Computed values

[GGA-PBEsol] Al self-diffusion in bulk Al (remark: the same calculation in r2SCAN missed its lab check): aluminum vacancy formation energy = 0.76 eV, Al self-interstitial formation energy = 3.03 eV